Compound  Space group  Theory  Result
SrCa2Si6 (strontium calcium silicide)  C2/m  DFT-r2SCAN  Drude plasma frequency 2.94 eV; root mean square (RMS) electron velocity on the Fermi surface 6.77 ×10⁵ m/s; ρ0 × λ 40.1 ×10⁻¹⁶ Ω m²; min. plasma freq. 2.36 eV; maximum plasma frequency 3.19 eV; ρλ product along the best axis 34.2 ×10⁻¹⁶ Ω m²
Al(NH3)2I3  C2/m  r²SCAN+rVV10  number of electrons in occupied 3p states per Al atom 1.3; DOS-weighted average of E − E_VBM over occupied Al 3p states -5.12 eV; number of electrons in occupied 2p states per N atom 4.3; DOS-weighted average of E − E_VBM over occupied N 2p states -7.34 eV; number of electrons in occupied 1s states per H atom 0.5; DOS-weighted average of E − E_VBM over occupied H 1s states -8.08 eV
herderite (CaBe(PO4)F)  -  DFT-r2SCAN  elastic constant C44 75.5 GPa; elastic constant C55 49.0 GPa; elastic constant C66 44.2 GPa; elastic constant C15 -10.4 GPa; elastic constant C25 -2.0 GPa; elastic constant C35 -5.0 GPa
Ti2Cu2GeSiAs2  P-4m2  DFT-r2SCAN  resistivity–mean free path product along the worst axis 49.3 ×10⁻¹⁶ Ω m²
ZrTi5  P-62m  DFT-r2SCAN  number of electrons in occupied 4d states per Zr atom 3.4; DOS-weighted average of E − EF over occupied Zr 4d states -1.71 eV; number of electrons in occupied 3d states per Ti atom 2.9; DOS-weighted average of E − EF over occupied Ti 3d states -1.34 eV
intermetallic Au2TiAl  Fm-3m  DFT-r2SCAN  CIELAB lightness L* 70; colour parameter a* 4; CIE 1976 b* coordinate -14; chroma in the CIE L*a*b* colour space 14
intermetallic Fe2Rh6Ir  C2/m  DFT-r2SCAN  mean Bader charge on iron atoms 0.67 e; mean Bader charge on rhodium atoms -0.20 e; mean Bader charge on iridium atoms -0.16 e
Rb2K4Zn2O5  C2/m  DFT-r2SCAN  main component Vzz of the EFG tensor at Rb -4.20 ×10²¹ V/m²; asymmetry parameter of the electric field gradient at Rb 0.95; abs(CQ) for Rb 13.6 MHz; highest NQR transition frequency for Rb 7.74 MHz; main component Vzz of the EFG tensor at Zn 20.6 ×10²¹ V/m²; asymmetry parameter of the electric field gradient at Zn 0.26